* an O vacancy with added 2 H near the interface of amorphous SiO2 on amorphous InGaZnO4, 3.3 Å into the amorphous InGaZnO4 from interface 1: DFT-HSE06 (remark: one site in one model) net spin moment (charge state +2) 0.00 μB
* SiO2 on Si(001) (model 3), Si dangling bond (backed by three Si, a centre of the Pb family) near the interface, 0.9 Å into the Si from interface 1: DFT-HSE06 (remark: one site in one model) net spin moment (charge state 0) 1 μB, length of the Si atom's shortest bond, to Si (charge state 0) 2.3 Å, intrinsic atomic orbital (IAO) charge of the Si atom (charge state 0) -0.08 e, largest Hirshfeld spin of one atom, on Si (charge state 0) 0.57 μB
* Zn on In's site with added H near the interface of amorphous Al2O3 on bixbyite In2O3(001), 3.9 Å into the bixbyite In2O3 from interface 1: DFT-HSE06 (remark: one site in one model) net spin moment (charge state +1) 1 μB, largest Hirshfeld spin of one atom, on O (charge state +1) 0.78 μB
* O vacancy near the Al2O3/cation-terminated In0.5Ga0.5As(001) interface, 4.5 Å into the amorphous Al2O3 from interface 2, the lower cation-terminated (001) face of In0.5Ga0.5As against Al2O3, at a site bonded to 3 Al: DFT-HSE06 (remark: one site in one model) net spin moment (charge state +2) 0.00 μB, shortest distance across the vacancy, Al-Al (charge state +2) 3.60 Å
* extra O atom at an interstitial site near the amorphous Al2O3/amorphous InGaZnO4 interface, 5.0 Å into the amorphous Al2O3 from interface 2, bonded to 2 Al + 1 O at charge 0, bonded to 3 Al at charge -2: DFT-HSE06 (remark: one site in one model) net spin moment (charge state 0) 0.00 μB, length of the O atom's shortest bond, to O (charge state 0) 1.437 Å, intrinsic atomic orbital (IAO) charge of the O atom (charge state 0) -0.43 e
* an O vacancy near the interface of Al2O3 on GaN(0001), 2.7 Å into the amorphous Al2O3 from interface 1, the Ga face, (0001), of GaN against Al2O3, at a site bonded to 3 Al: DFT-HSE06 (remark: one site in one model; the carrier is trapped on other atoms nearby) net spin moment (charge state +1) 1 μB, shortest distance across the vacancy, Al-Al (charge state +1) 3.01 Å, largest Hirshfeld spin of one atom, on Ga (charge state +1) 0.24 μB
* vacant Si site near the boundary between Si4O5N2 and a Si(001) substrate, 8.9 Å into the Si from interface 2, at a site bonded to 4 Si: DFT-HSE06 (remark: one site in one model) net spin moment (charge state -1) 1 μB, shortest distance across the vacancy, Si-Si (charge state -1) 2.75 Å, largest Hirshfeld spin of one atom, on Si (charge state -1) 0.26 μB
* an O vacancy with added 2 H near the interface of SiO2 on the polar faces of 4H-SiC, 0.9 Å into the amorphous SiO2 from interface 1, the Si face, (0001), of 4H-SiC against SiO2: DFT-HSE06 (remark: one site in one model) net spin moment (charge state +1) 1 μB, largest Hirshfeld spin of one atom, on Si (charge state +1) 0.47 μB
* Ni adatom on a freestanding 2H-MoS2 monolayer: DFT-HSE06 (remark: such sites, shapes and spins missed their lab check) net spin moment (charge +1) 1 μB, distance from the Ni atom to its nearest neighbour, S (charge +1) 2.24 Å, height of the Ni atom above the sheet's outer atomic plane (charge +1) 1.24 Å, Bader charge of the Ni atom (charge +1) 0.64 e, net spin moment (charge 0) 0.0 μB, distance from the Ni atom to its nearest neighbour, S (charge 0) 2.11 Å
* one O2 on free-standing 1L h-BN with a ring hexavacancy (6 edge atoms, one H each), in its physisorption well: rev-vdW-DF2 on r²SCAN+rVV10 geometries (remark: the molecule can also react with the sheet) net spin moment 2 μB
* complex of one oxygen vacancy and 2 hydrogen atoms near the a-Al2O3/a-InGaZn4O7 interface, 5.2 Å into the amorphous Al2O3 from interface 1: DFT-HSE06 (remark: one site in one model) net spin moment (charge state +1) 1 μB, largest Hirshfeld spin of one atom, on O (charge state +1) 0.54 μB
* C interstitial inside the layer of free-standing monolayer 2H-MoTe2: DFT-HSE06 (remark: such sites, shapes and spins missed their lab check) net spin moment (charge +2) 0.0 μB, distance from the C atom to its nearest neighbour, Mo (charge +2) 1.99 Å, Bader charge of the C atom (charge +2) -0.97 e, net spin moment (charge +1) 1 μB, distance from the C atom to its nearest neighbour, Mo (charge +1) 2.03 Å, Bader charge of the C atom (charge +1) -0.93 e
* oxygen-vacancy–nitrogen complex near the interface of an amorphous Al2O3 film on amorphous In3GaZn2O8, 0.4 Å into the amorphous Al2O3 from interface 2: DFT-HSE06 (remark: one site in one model) net spin moment (charge state +2) 1 μB, length of the N atom's shortest bond, to O (charge state +2) 1.338 Å, intrinsic atomic orbital (IAO) charge of the N atom (charge state +2) -0.32 e, largest Hirshfeld spin of one atom, on N (charge state +2) 0.64 μB
* Zn_W defect in a free-standing 2H-WSe2 monolayer: DFT-HSE06 (remark: such sites, shapes and spins missed their lab check) net spin moment (charge +1) 1 μB, distance from the Zn atom to its nearest neighbour, Se (charge +1) 2.61 Å, Bader charge of the Zn atom (charge +1) 0.87 e, distance from the Zn atom to its nearest neighbour, Se (charge 0) 2.59 Å, Bader charge of the Zn atom (charge 0) 0.88 e, net spin moment (charge -1) 3 μB
* O vacancy with 2 La in place of 2 Hf beside it near the interface of monoclinic HfO2(001) on amorphous SiO2, 0.7 Å into the monoclinic HfO2 from interface 1: DFT-HSE06 (remark: one site in one model) net spin moment (charge state -2) 0.00 μB
* Sb substituting for Se in free-standing monolayer InSe: DFT-HSE06 (remark: such sites, shapes and spins missed their lab check) net spin moment (charge -1) 0.0 μB, distance from the Sb atom to its nearest neighbour, In (charge -1) 2.78 Å, Bader charge of the Sb atom (charge -1) -0.37 e
* Sn_Mo defect in a free-standing 2H-MoSe2 monolayer: DFT-HSE06 (remark: the spin is unsure; such sites, shapes and spins missed their lab check) net spin moment (charge +1) 3 μB, net spin moment (charge 0) 2 μB